the reaction CH2CHO* → CH2CO* + H* on Ru(0001) / non-spin-polarized r2SCAN+rVV10//rev-vdW-DF2 (remark: the same calculation in rev-vdW-DF2 missed its lab check; these minima needn't be the lowest) / forward barrier height from the neighboring reactant-side minimum to the saddle point: 0.162 eV / reverse activation energy relative to the adjacent product-side local minimum: 0.559 eV
surface reaction CHCHO_ads → HCO_ads + CH_ads over Mo(111) / non-spin-polarized r2SCAN+rVV10//rev-vdW-DF2 in VASP (remark: the same calculation in rev-vdW-DF2 missed its lab check; these minima needn't be the lowest) / forward barrier height from the neighboring reactant-side minimum to the saddle point: 0.523 eV / reverse activation energy relative to the adjacent product-side local minimum: 0.404 eV
surface step CH2CH(O)CHCH* + O* → CH2CH(O)CHC* + OH* on the (111) face of iridium / non-spin-polarized r2SCAN+rVV10//rev-vdW-DF2 in VASP (remark: the same calculation in rev-vdW-DF2 missed its lab check; these minima needn't be the lowest) / forward barrier height from the neighboring reactant-side minimum to the saddle point: 1.160 eV / reverse activation energy relative to the adjacent product-side local minimum: 1.008 eV
the reaction CHOH* → COH* + H* on IrAl(110) / non-spin-polarized r2SCAN+rVV10//rev-vdW-DF2 (remark: the same calculation in rev-vdW-DF2 missed its lab check; these minima needn't be the lowest) / forward barrier height from the neighboring reactant-side minimum to the saddle point: 0.940 eV / reverse activation energy relative to the adjacent product-side local minimum: 0.943 eV
surface reaction AlH2I(a) → AlH2(a) + I(a) over Al3Ti(110) / non-spin-polarized r2SCAN+rVV10//rev-vdW-DF2 in VASP (remark: the same calculation in rev-vdW-DF2 missed its lab check; these minima needn't be the lowest) / forward barrier height from the neighboring reactant-side minimum to the saddle point: 0.097 eV / reverse activation energy relative to the adjacent product-side local minimum: 0.053 eV
reaction MoO(NH3)* → MoO(NH2)* + H* on β-Mo2N(001) / non-spin-polarized r2SCAN+rVV10//rev-vdW-DF2 (remark: the same calculation in rev-vdW-DF2 missed its lab check; these minima needn't be the lowest) / forward barrier height from the neighboring reactant-side minimum to the saddle point: 0.312 eV / reverse activation energy relative to the adjacent product-side local minimum: 1.709 eV